DFT results

| Formula | Space group | Case | Method | Remark | Result |
|---|---|---|---|---|---|
| GaSc₂YN₄ | No. 1 | P1 configuration, 54% heteroatomic pairs | PBEsol | doubtful: it relaxed to a cell whose proportions differ from the given one's by over 8% | direction-averaged hole mass m_h (harmonic mean) 0.496 m_0; energy per atom referenced to the Cm-ordered phase with 54% unlike pairs 16.55 meV atom⁻¹ |
| Ru₇Nb | No. 225 | - | GFN1-xTB (tight binding) | - | Voigt–Reuss–Hill shear modulus 142.5 GPa; aggregate Young's modulus Y (VRH) 349.5 GPa; single-crystal elastic constant C11 332.9 GPa; single-crystal elastic constant C12 152.9 GPa; single-crystal elastic constant C44 193.9 GPa; Voigt-Reuss-Hill Poisson ratio ν_VRH 0.226 |